Computed values

| Compound | Method | Shortest adsorbate-to-substrate Zn–Pt bond distance [Å] | Shortest adsorbate-to-substrate F–Pt bond distance [Å] | Maximum Zn-F bond length within the adsorbate [Å] |
|---|---|---|---|---|
| ZnF₂ adsorbed on the Pt(111) surface | rev-vdW-DF2 | 2.61 | 2.16 | 1.97 |